Simulation summary

Ti2AlN [P63/mmc], B migration by the interstitial mechanism, at the highest saddle for diffusion within the (001) plane, B next to 3 Al and 2 Ti by DFT-r2SCAN → lower vibrational energy ħω of B perpendicular to the migration path (host atoms fixed) 60 meV, vibrational quantum of B for the higher of two modes orthogonal to the reaction coordinate (rigid host) 85 meV